rhombohedral ordered YSe0.5S0.5 (R3m) | DFT (LDA) | formation energy -2.15 eV/atom
trigonal Pt2 S3 Se3 Ti1 (P3m1) | optB88-vdW | formation energy -0.74 eV/atom
hexagonal In1 Pd1 Ti1 (P6_3/mmc) | optB88-vdW | formation energy -0.43 eV/atom
tetragonal Na2 P1 S4 Tl1 (I-42m) | DFT-HSE06 | formation energy -0.80 eV/atom
orthorhombic Ag6 Bi1 Sb1 (Pmm2) | r²SCAN+D4 | formation energy 0.06 eV/atom
tetragonal Ca2 Li1 O1 Sb1 (P4/mmm) | DFT-r2SCAN | formation energy -1.91 eV/atom
tetragonal Al1 Cu2 Mo1 (P4/mmm) | DFT-HSE06 | formation energy -0.01 eV/atom
tetragonal Li1 Ta1 Ti2 (P4/mmm) | optB88-vdW (remark: doubtful: it includes the strain energy of another functional's geometry) | formation energy 0.22 eV/atom
SnReS3Se (P3m1) | rVV10 | formation energy -0.19 eV/atom
In2GaAlP4 (I-4) | DFT (LDA) (remark: doubtful: it includes the strain energy of another functional's geometry) | formation energy -0.36 eV/atom
tetragonal Cu1 Li2 Rb1 S2 (I4/mmm) | DFT-r2SCAN | formation energy -1.16 eV/atom
trigonal Hf1 Mn2 Pt9 (P-3m1) | DFT (LDA) (remark: doubtful: it includes the strain energy of another functional's geometry) | formation energy -0.50 eV/atom